Simulation summary

TaIr3O8 [R-3]; r2SCAN; computed band-gap energy: 0.0 eV
Zr3Pt2NiGe3 [P3m1], biaxial ε∥ = +1%, (11-20) plane; r2SCAN (remark: doubtful); me*: 1.17 m0